Calculated properties

- SrEuAuSb (F-43m): r²SCAN+rVV10 NN Eu–Au separation 3.35 Å, NN Sr–Au separation 3.35 Å, NN Sr–Sb separation 3.35 Å
- TiMnFeSi (F-43m): r2SCAN NN Mn–Si separation 2.47 Å, NN Ti–Fe separation 2.47 Å, NN Ti–Mn separation 2.47 Å
- FeCo$_{15}$Ni$_{4}$ (P4/mmm): r2SCAN NN Co–Ni separation 2.45 Å, smallest cobalt–cobalt separation d$_{min}$ 2.46 Å, NN Fe–Co separation 2.48 Å
- CsCdInBr$_{6}$ (P312): r²SCAN+rVV10 NN In–Br separation 2.69 Å, NN Cd–Br separation 2.77 Å, NN Cs–Br separation 3.56 Å
- Na$_{2}$Li$_{2}$ZnTeO$_{6}$ (C2): r2SCAN NN Te–O separation 1.94 Å, NN Zn–O separation 2.07 Å, NN Li–O separation 2.08 Å, NN Na–O separation 2.28 Å
- Ca2MgIn8 (P4/mmm): r2SCAN NN Mg–In separation 2.94 Å, smallest indium–indium separation d$_{min}$ 3.22 Å, NN Ca–In separation 3.27 Å
- PaZrCo$_{2}$ (Amm2): r2SCAN NN Pa–Co separation 2.65 Å, NN Zr–Co separation 2.67 Å
- Ca$_{3}$La$_{2}$YTe$_{6}$ (C2/m): r²SCAN+rVV10 NN Ca–Te separation 3.09 Å, NN Y–Te separation 3.12 Å, NN La–Te separation 3.22 Å